Task: estimate the LAK result for GaYN2 (P-4m2).
Answer: elastic constant C13 118.5 GPa, elastic constant C33 198.3 GPa, elastic constant C44 36.21 GPa, Poisson's ratio (Hill average) 0.370, longitudinal speed of sound in a polycrystal 6.002 km/s and transverse speed of sound in a polycrystal 2.729 km/s